Computed values

1. PdAl, thin film exposing the (001) face, around 7 Å in thickness: RPBE E_vac − EF 4.17 eV
2. (110) Fe3Sn surface [No. 225], 6.3 Å thin film: GGA-PBEsol E_vac − EF 4.61 eV
3. In2Ga4SeS5, neutral Ga vacancy (site 3 of 4) in a sheet, 36-atom cell: r²SCAN E_vac − EF 5.99 eV
4. ThCr2Si2-type LaCo2P2 [I4/mmm], (101) surface, 3.5 Å film: GGA-PBE E_vac − EF 4.16 eV
5. 1T-CrTe2, freestanding sheet, 2-layer: r²SCAN+rVV10 E_vac − EF 5.44 eV
6. (100) KIn2Ga2 surface [No. 139], 11.5 Å thin film: GGA-PBEsol E_vac − EF 3.60 eV
7. (0001) W3Mo surface [No. 166], 3.7 Å thin film: GGA-PBE E_vac − EF 4.03 eV
8. (10-10) NiAs-type NiBi surface [No. 194], 10.9 Å thin film: GGA-PBE E_vac − EF 4.12 eV
9. (100) Mo3Ag2 surface [No. 12], 13.6 Å thin film: r²SCAN E_vac − EF 4.00 eV
10. (110) PdNiGe2 surface [No. 25], 7.3 Å thin film: DFT-LDA E_vac − EF 4.95 eV
11. TiO2, thin film exposing the (100) face, approximately 9 Å thick, with Se on the outermost O sites: RPBE (remark: doubtful) E_vac − EF 5.27 eV
12. IrWO5 [Amm2], (110) surface, 4.1 Å film: GGA-PBE E_vac − EF 6.35 eV